[ωB97X] KIO2F2 (space group No. 29), substitutional Ir on the I site, 1 in 4 (remark: doubtful: the moment doesn't fit the electron count, so bands are partly filled on this k-mesh): calculated widest gap in the density of states around EF = 0.851 eV, calculated electronic gap between occupied and empty levels = 0.000 eV, total spin moment ms of the cell = 1.5 μB, maximum atom-resolved spin moment = 0.863 μB